Calculated properties

InBiO2 in R-3m, (11-20) face, 8.4 Å film by hybrid DFT (HSE06) (remark: doubtful: it includes the strain energy of another functional's geometry) -> surface energy 0.86 J/m2
Y6Sb2As3Te in P-1, point defect Mo_Sb, 1 in 6 by DFT-PBEsol -> substitution energy 6.01 eV
Zr4Zn2S in C2/m, (100) face, 4.4 Å film by hybrid DFT (HSE06) (remark: doubtful: it includes the strain energy of another functional's geometry) -> surface energy 1.78 J/m2
PdNi4Cu4 in I4/mmm, (100) face, 7.6 Å film by EAM (force field) -> surface energy 1.75 J/m2
tantalum pentoxide in Cmmm, point defect Ir_Ta, 1 in 8 by DFT (r2SCAN) -> net spin moment of the cell 2 μB
V4NiRh3 in Amm2 by DFT-PBEsol -> calculated band gap 0.00 eV
Sn2CdS3 in I4/mmm by optB86b-vdW -> density of states within about 0.4 eV of the Fermi level 0.080 states/eV per atom
V3Mo3Sn2 in R32 by DFT (r2SCAN) -> lattice constant a 7.095 Å, lattice constant c 8.636 Å
Sr3Zn11 in C2/m, neutral O interstitial, 28-atom cell by DFT (r2SCAN) -> density of states within about 0.4 eV of the Fermi level 0.336 states/eV per atom
rhombohedral cadmium metastannate by LAK -> calculated widest gap near the Fermi level 2.061 eV, calculated gap between filled and empty levels 2.061 eV [observed: band gap = 3.07 eV (ilmenite)]
Sc4BBrCl4 in C2/m, (010) surface, 3.6 Å film by r²SCAN+SOC -> ionization potential 3.06 eV
Nb2CN in Cmc21, (110) surface, 8.2 Å film by MS-B86bl -> calculated band gap 0.00 eV